ωB97M-V/SMD//B3LYP-D4 predicts that the second intermediate in the aqueous cleavage of the Si-N bond of Si(NH2)3-NH2 (a cluster model of silicon nitride) by water (helped by H3PO4) (3 further explicit waters, etchant at 1 mol/L, associative path; at this point: adduct) has a Wiberg bond order between the central Si and the leaving N of 0.48, a q_IAO(central Si) of 1.72 e, an IAO charge on the leaving N of -0.77 e and a WBI of the newly formed Si–O bond of 0.38.
ωB97M-V/SMD//B3LYP-D4 predicts that the second transition state in the aqueous cleavage of the Si-N bond of Si(NH2)(OH)2-NHSiH3 (a cluster model of silicon nitride) by HF with H3O⁺ (3 further explicit waters, etchant at 1 mol/L, its parts already together, associative path; at this point: H transfer) has a Wiberg bond order between the central Si and the leaving N of 0.63, a q_IAO(central Si) of 1.88 e and an IAO charge on the leaving N of -1.09 e.
ωB97M-V/SMD//B3LYP-D4 predicts that the fourth transition state in the aqueous cleavage of the Si-N bond of Si(OH)3-NHCH3 (a cluster model of SiCN) by OH⁻ (3 further explicit waters, etchant at 1 mol/L, associative path; at this point: Si-N breaks) has a Wiberg bond order between the central Si and the leaving N of 0.11, a q_IAO(central Si) of 1.86 e and an IAO charge on the leaving N of -0.66 e.
ωB97M-V/SMD//B3LYP-D4 predicts that the second intermediate in the aqueous cleavage of the Si-N bond of Si(NH2)2(OH)-NHSiH3 (a cluster model of silicon nitride) by NH3 (3 further explicit waters, etchant at 1 mol/L, associative path; at this point: adduct) has a Wiberg bond order between the central Si and the leaving N of 0.42, a q_IAO(central Si) of 1.73 e and an IAO charge on the leaving N of -0.94 e.
ωB97M-V/SMD//B3LYP-D4 gives the second transition state in the aqueous cleavage of the Si-N bond of Si(OH)3-NHSi(CH3)3 (a cluster model of SiCN) by water (3 further explicit waters, in pure water, associative path; at this point: Si-N breaks) a Wiberg bond order between the central Si and the leaving N of 0.11, a q_IAO(central Si) of 1.92 e and an IAO charge on the leaving N of -0.98 e.
ωB97M-V/SMD//B3LYP-D4 predicts that the first transition state in the aqueous cleavage of the Si-N bond of Si(NH2)3-N(SiH3)2 (a cluster model of silicon nitride) by acid hydrolysis with H3O⁺ (3 further explicit waters, etchant at 1 mol/L, associative path; at this point: Si-O forms) has a Wiberg bond order between the central Si and the leaving N of 0.77, a q_IAO(central Si) of 1.74 e, an IAO charge on the leaving N of -1.32 e and a Wiberg bond index (WBI) for the incipient Si–O bond of 0.10.
ωB97M-V/SMD//B3LYP-D4 gives the sixth intermediate in the aqueous cleavage of the Si-N bond of Si(NH2)3-NHSi(CH3)3 (a cluster model of SiCN) by water (helped by H3PO4) (3 further explicit waters, etchant at 1 mol/L, associative path; at this point: adduct) a Wiberg bond order between the central Si and the leaving N of 0.50, a q_IAO(central Si) of 1.73 e and an IAO charge on the leaving N of -0.93 e.
ωB97M-V/SMD//B3LYP-D4 predicts that the third intermediate in the aqueous cleavage of the Si-N bond of Si(NH2)2F-N(SiH3)2 (a cluster model of silicon nitride) by water (3 further explicit waters, in pure water, associative path; at this point: adduct) has a Wiberg bond order between the central Si and the leaving N of 0.69, a q_IAO(central Si) of 1.85 e, an IAO charge on the leaving N of -1.35 e and a WBI of the newly formed Si–O bond of 0.80.
ωB97M-V/SMD//B3LYP-D4 gives the fourth transition state in the aqueous cleavage of the Si-N bond of Si(NH2)2F-NHSiH3 (a cluster model of silicon nitride) by acid hydrolysis with H3O⁺ (3 further explicit waters, etchant at 1 mol/L, associative path; at this point: Si-O forms) a Wiberg bond order between the central Si and the leaving N of 0.76, a q_IAO(central Si) of 1.86 e, an IAO charge on the leaving N of -1.21 e and a Wiberg bond index (WBI) for the incipient Si–O bond of 0.06.
ωB97M-V/SMD//B3LYP-D4 predicts that the third transition state in the aqueous cleavage of the Si-N bond of Si(NH2)2(OH)-N(SiH3)2 (a cluster model of silicon nitride) by H3PO4 (3 further explicit waters, etchant at 1 mol/L, associative path; at this point: Si-N breaks) has a Wiberg bond order between the central Si and the leaving N of 0.18, a q_IAO(central Si) of 1.83 e and an IAO charge on the leaving N of -1.15 e.
ωB97M-V/SMD//B3LYP-D4 gives the sixth intermediate in the aqueous cleavage of the Si-N bond of Si(NH2)3-N(SiH3)2 (a cluster model of silicon nitride) by water (helped by NH4⁺) (3 further explicit waters, etchant at 1 mol/L, associative path; at this point: adduct) a Wiberg bond order between the central Si and the leaving N of 0.39, a q_IAO(central Si) of 1.72 e and an IAO charge on the leaving N of -1.08 e.
ωB97M-V/SMD//B3LYP-D4 predicts that the second transition state in the aqueous cleavage of the Si-N bond of Si(NH2)2F-NHSiH3 (a cluster model of silicon nitride) by HF with H3PO4 (3 further explicit waters, etchant at 1 mol/L, its parts already together, associative path; at this point: H transfer) has a Wiberg bond order between the central Si and the leaving N of 0.82, a q_IAO(central Si) of 1.88 e and an IAO charge on the leaving N of -1.18 e.
ωB97M-V/SMD//B3LYP-D4 gives the second activated complex in the rupture of the Si–N bond of Si(OH)₃–NH₂ (a cluster mimicking silicon nitride) by HF₂⁻ in aqueous medium (3 further explicit waters, etchant at 1 mol/L, associative path; at this point: Si-N breaks) a Wiberg bond order between the central Si and the leaving N of 0.17, a q_IAO(central Si) of 1.94 e and an IAO charge on the leaving N of -0.82 e.
ωB97M-V/SMD//B3LYP-D4 gives the first intermediate in the aqueous cleavage of the Si-N bond of Si(NHSiH3)2(NH2)-NH2 (a cluster model of silicon nitride) by F⁻ (3 further explicit waters, etchant at 1 mol/L, associative path; at this point: adduct) a Wiberg bond order between the central Si and the leaving N of 0.70, a q_IAO(central Si) of 1.72 e, an IAO charge on the leaving N of -0.98 e and a WBI of the newly formed Si–F bond of 0.34.
ωB97M-V/SMD//B3LYP-D4 predicts that the first transition state in the aqueous cleavage of the Si-N bond of Si(OH)3-NH2 (a cluster model of silicon nitride) by water (helped by F⁻) (3 further explicit waters, etchant at 1 mol/L, associative path; at this point: Si-O forms) has a Wiberg bond order between the central Si and the leaving N of 0.45, a q_IAO(central Si) of 1.83 e, an IAO charge on the leaving N of -0.77 e and a Wiberg bond index (WBI) for the incipient Si–O bond of 0.26.
ωB97M-V/SMD//B3LYP-D4 predicts that the second transition state in the aqueous cleavage of the Si-N bond of SiH2(NH2)-NHSiH3 (a cluster model of hydrogen-rich nitride or polysilazane) by water (3 further explicit waters, in pure water, associative path; at this point: H transfer) has a Wiberg bond order between the central Si and the leaving N of 0.51, a q_IAO(central Si) of 1.28 e and an IAO charge on the leaving N of -1.03 e.
ωB97M-V/SMD//B3LYP-D4 predicts that the sixth transition state in the aqueous cleavage of the Si-N bond of Si(NH2)2F-NH2 (a cluster model of silicon nitride) by acid hydrolysis with H3O⁺ (3 further explicit waters, etchant at 1 mol/L, associative path; at this point: Si-N breaks) has a Wiberg bond order between the central Si and the leaving N of 0.10, a q_IAO(central Si) of 1.89 e and an IAO charge on the leaving N of -0.85 e.
ωB97M-V/SMD//B3LYP-D4 predicts that the first transition state in the aqueous cleavage of the Si-N bond of Si(OH)3-N(SiH3)2 (a cluster model of silicon nitride) by OH⁻ (3 further explicit waters, etchant at 1 mol/L, associative path; at this point: Si-O forms and H transfer) has a Wiberg bond order between the central Si and the leaving N of 0.70, a q_IAO(central Si) of 1.85 e, an IAO charge on the leaving N of -1.34 e and a Wiberg bond index (WBI) for the incipient Si–O bond of 0.18.
ωB97M-V/SMD//B3LYP-D4 gives the first transition state in the aqueous cleavage of the Si-N bond of Si(NH2)2(OH)-NHSiH3 (a cluster model of silicon nitride) by water (helped by ethylenediamine) (3 further explicit waters, etchant at 1 mol/L, associative path; at this point: Si-O forms and H transfer) a Wiberg bond order between the central Si and the leaving N of 0.73, a q_IAO(central Si) of 1.74 e, an IAO charge on the leaving N of -1.18 e and a Wiberg bond index (WBI) for the incipient Si–O bond of 0.36.
ωB97M-V/SMD//B3LYP-D4 gives the third transition state in the aqueous cleavage of the Si-N bond of Si(NH2)3-NH2 (a cluster model of silicon nitride) by HO2⁻ (keeping its O-O bond) (3 further explicit waters, etchant at 1 mol/L, associative path; at this point: Si-N breaks) a Wiberg bond order between the central Si and the leaving N of 0.16, a q_IAO(central Si) of 1.75 e and an IAO charge on the leaving N of -0.83 e.
ωB97M-V/SMD//B3LYP-D4 predicts that the third transition state in the aqueous cleavage of the Si-N bond of Si(NH2)2(OH)-NHSiH3 (a cluster model of silicon nitride) by acetic acid (3 further explicit waters, etchant at 1 mol/L, associative path; at this point: H transfer) has a Wiberg bond order between the central Si and the leaving N of 0.76, a q_IAO(central Si) of 1.78 e and an IAO charge on the leaving N of -1.18 e.
ωB97M-V/SMD//B3LYP-D4 predicts that the first intermediate in the aqueous cleavage of the Si-N bond of Si(NH2)3-NHSiF3 (a cluster model of silicon nitride) by H3PO4 (3 further explicit waters, etchant at 1 mol/L, associative path; at this point: adduct) has a Wiberg bond order between the central Si and the leaving N of 0.69, a q_IAO(central Si) of 1.73 e, an IAO charge on the leaving N of -1.21 e and a WBI of the newly formed Si–O bond of 0.31.
ωB97M-V/SMD//B3LYP-D4 predicts that the second transition state for Si–N bond breaking in SiCN wet etching by aqueous F⁻ (cluster model Si(OH)₃-N(CH₃)₂) (3 further explicit waters, etchant at 1 mol/L, associative path; at this point: Si-N breaks) has a Wiberg bond order between the central Si and the leaving N of 0.21, a q_IAO(central Si) of 1.88 e and an IAO charge on the leaving N of -0.49 e.
ωB97M-V/SMD//B3LYP-D4 predicts that the second intermediate formed during Si–N scission of the Si3N4 model cluster SiF₃-NHSiH₃ by OH⁻ in water (3 further explicit waters, etchant at 1 mol/L, associative path; at this point: adduct) has a Wiberg bond order between the central Si and the leaving N of 0.43, a q_IAO(central Si) of 1.99 e, an IAO charge on the leaving N of -0.96 e and a WBI of the newly formed Si–O bond of 0.82.